First-principles data

compound  space group  case  method  remark  N(E) within ~0.2 eV of E<sub>F</sub> [states/eV per atom]
NiCu<sub>2</sub>  C2/m  (1 1 0) face, 9.9 Å thick layer  GGA-PBE  doubtful  0.679